According to r²SCAN, the complex formed by an O vacancy and Si substituting for Y in cubic Y$_{2}$O$_{3}$ (Ia$\bar{3}$, cubic) (charge -1, on the Y site with 6 O at 2.25 to 2.33 Å) has a net atomic charge from Bader analysis for one Y atom 3.6 Å from the center of the defect of 2.13 e, an O QTAIM charge (single atom, 3.6 Å from the defect centre, lower-valued of 2 site types there) of -1.48 e, a q$_{Bader}$(O) for one atom 3.6 Å from the defect center (higher of 2 distinct values at this distance) of -1.42 e, a net atomic charge from Bader analysis for one Y atom 3.7 Å from the center of the defect of 2.15 e, a net atomic charge from Bader analysis for one O atom 3.7 Å from the center of the defect of -1.48 e and a net atomic charge from Bader analysis for one Y atom 4.1 Å from the center of the defect of 2.20 e.